DFT results

Task: estimate the DFT (r2SCAN) result for Ba<sub>2</sub>ZnAs<sub>2</sub> [Ibam].
Answer: total magnetic moment per atom 0.0 Bohr magnetons per atom

Task: estimate the DFT (r2SCAN) result for PrNiSb [F-43m].
Answer: shear elastic modulus 45 GPa and elastic modulus 115 GPa

Measurements on WO2 (P21/c) find a cohesive energy of 6.71 eV per atom (heats of formation). Measurements on WO2 (monoclinic, P21/c) find a density of 10.82 g/cm³ (X-ray density).
Task: estimate the DFT (r2SCAN) result for WO<sub>2</sub> [P2<sub>1</sub>/m] (nonmagnetic calculation).
Answer: density ρ 9.57 g/cm³, cohesion energy 6.40 eV atom⁻¹ and density of states at the Fermi energy 0.203 per eV per atom

Task: estimate the DFT (r2SCAN) result for Ni2SnO4 [Fd-3m].
Answer: total magnetic moment per atom 0.0 Bohr magnetons per atom

Task: estimate the DFT (r2SCAN) result for Zr2GeO6 [P-1].
Answer: V/N 11 Å^3/atom

Task: estimate the r²SCAN+U result for CuMgO2 [Pmma].
Answer: shear elastic modulus 93 GPa and elastic modulus 234 GPa

Q: What does DFT (r2SCAN) give for Li<sub>2</sub>B<sub>3</sub>O<sub>4</sub>N [Cmc2<sub>1</sub>]?
A: The shear elastic modulus is 72 GPa and the elastic modulus is 192 GPa.

Q: What does DFT (r2SCAN) give for ordered Sn<sub>0.7</sub>Ge<sub>0.3</sub> [P2<sub>1</sub>]?
A: The density ρ is 5.57 g/cm³, the energy above the lowest-energy combination of other phases is 44 meV/atom, the cohesion energy is 3.40 eV atom⁻¹ and the density of states at the Fermi energy is 0.01 per eV per atom.